1. Si7Ge (space group P-43m): LDA isotropic shear modulus μ (Hill approximation) 64.29 GPa, Young's modulus (Voigt–Reuss–Hill average) 157.1 GPa, mixing enthalpy (reference states: Si and Ge, both in space group Fd-3m) 4.893 meV per atom, VRH Poisson's ratio 0.222, empirically estimated Vickers hardness 9.708 GPa, longitudinal wave velocity of the polycrystalline aggregate 7.983 km s⁻¹
2. rhombohedral InGaNAs (space group R3m): PET-MAD-S 1.6 (machine-learned potential) E_form 0.10 eV per atom
3. Al3GaTe2Se2, sheet: PBEsol (remark: doubtful) electron affinity (EA) 3.71 eV
4. sulvanite-type copper tantalum selenide: PBEsol static dielectric constant ε0 7.8
5. CeZr3O8 (space group Pm-3m): SevenNet-l3i5 (machine-learned potential) atomic volume 11.9 A^3/atom
6. MgCd3S2Se2 (space group Cm), (010) surface, 10.5 Å film: PBEsol+D3 IP 6.01 eV
7. tetragonal plumbous oxide (space group P4/nmm), free-standing 2D crystal, 4 layers: LDA electron affinity (EA) 3.02 eV
8. monoclinic CdSnCl4 (space group C2/m): LDA (VWN) calculated Eg (direct) 3.020 eV
9. monoclinic In4GaAlN6 (space group Cm): GFN1-xTB (tight binding) longitudinal wave velocity of the polycrystalline aggregate 4.762 km s⁻¹, transverse sound velocity vt of the polycrystalline aggregate 2.463 km s⁻¹, θD from elastic constants 328.9 K
10. Sr2HfTiO6 (space group I4/m), (100) surface, 5.6 Å film: PBEsol IP 5.40 eV
11. GeSi4 (space group C2/m), neutral Ge interstitial, 30-atom cell: PBE calculated electronic gap between occupied and empty levels 0.000 eV
12. LaBC (space group I4mm), (100) surface, 9.9 Å film: r2SCAN+SOC calculated band gap 0.69 eV